First-principles data

Formula	Symmetry	Method	ΔE_mix vs. Fm-3m MgS and Fm-3m MgSe [meV atom⁻¹]
ordered MgSe0.75S0.25	Pm-3m, no. 221	GGA-PBE	16.17